formula; symmetry; system; method; remark; result
Ga2Al3P4As; Imm2; -1.2% biaxial strain in the (010) plane; r2SCAN; -; V/N 20.5 A^3/atom
rhombohedral intermetallic CoCuAl₄; R3̄m; -; PBEsol; -; "D(E) averaged from about 0.2 eV below to about 0.2 eV above EF 0.475 states/eV per atom; GH 50.60 GPa; Young's modulus (Voigt–Reuss–Hill average) 131.8 GPa; elastic modulus C11 179.8 GPa; elastic modulus C12 75.03 GPa; elastic modulus C13 78.35 GPa"
Cu3AgCl4; I-42m; -; MACE-MPA-0+D3(BJ) (machine-learned potential); -; min. optical phonon freq. at Γ (imag. as negative) 19.15 cm-1
tetragonal zinc vanadium germanide ZnVGe; P4/nmm; -; optPBE-vdW; -; heat of formation -0.12 eV atom⁻¹
LiNbOsPb; F-43m; -; N12; doubtful; low-frequency dielectric constant 48.0
Sc4As3S; Cmmm; -; PBEsol; -; D(E) averaged from about 0.4 eV below to about 0.4 eV above EF 0.259 states/eV per atom
monoclinic Mg₃Hg₂Se₃Te₂; Cm; -; r2SCAN; -; heat of formation -0.87 eV atom⁻¹
trigonal Mo₃SnS₇Te; P3m1; +1% uniaxial strain along [1-100]; r2SCAN+D3(BJ); -; "D(E) averaged from about 0.4 eV below to about 0.4 eV above EF 0.086 states/eV per atom; total energy per atom referenced to zero strain 1.085 meV/atom; uniaxial stress (tension positive) 1.751 GPa"
Zr3InN; Pmmm; -; HSE06; doubtful: it includes the strain energy of another functional's geometry; heat of formation -0.95 eV atom⁻¹
orthorhombic intermetallic RuPt₃; Pmmm; on the lattice of RuIr3; PBEsol; -; D(E) averaged from about 0.2 eV below to about 0.2 eV above EF 1.202 states/eV per atom
monoclinic potassium indium iodide K₃In₂I₅; C2/m; -; PBEsol; without LO-TO splitting; ω_max(Γ) 118 cm-1
orthorhombic magnesium nickel palladium antimonide Mg₃Ni₄Pd₂Sb₃; Imm2; -; MACE-MPA-0 (machine-learned potential); -; bulk elastic modulus 106 GPa